Computed values

Crystal	Space group	Method	Result
NaLiRuCl6	P-31c	DFT (r2SCAN)	electron density of states mass 11 m_e; effective density of conduction states at 300 K 9.4e+20 per cm³; distance to the next conduction band of its spin 0.00 eV; hole mass 12 m_e; hole density of states mass 7.0 m_e; effective density of valence states at 300 K 4.6e+20 per cm³
ScGa2Br5	C2/c	r2SCAN+rVV10	electron density of states mass 2.4 m_e; effective density of conduction states at 300 K 9.4e+19 per cm³; distance to the next conduction band 0.08 eV; hole mass 1.8 m_e; hole density of states mass 4.6 m_e; effective density of valence states at 300 K 2.5e+20 per cm³